DFT results

| crystal | space group | functional | E_mix (ref. Cu₂ZnSiS₄ and Ag₂ZnSiS₄, both I4̄) [meV atom⁻¹] |
|---|---|---|---|
| CuAgZnSiS4 | I-4 | hybrid DFT (HSE06) | -0.901 |